First-principles data

Q: What does B3LYP give for AlMgRhZr (space group F-43m)?
A: The calculated direct band gap is 1.892 eV.

Q: What does r2SCAN+D3(BJ) give for AuPd3 (space group I4/mmm)?
A: The average volume per atom is 15.3 Å^3/atom.